First-principles data

## ordered HfGa0.75Al0.25 in Pmm2
PBEsol results
electronic density of states near the Fermi level (within about 0.2 eV): 0.553 states/eV per atom
polycrystalline shear modulus in the Voigt-Reuss-Hill approximation: 67.57 GPa
Young's modulus (Voigt–Reuss–Hill average): 172.5 GPa
ν_VRH: 0.276
polycrystalline longitudinal sound velocity: 4.506 km s⁻¹
S-wave velocity of the polycrystalline material: 2.505 km s⁻¹

## Tl2HfBr5I in I4mm
r²SCAN+rVV10 results
average electron effective mass: 1.11 m_e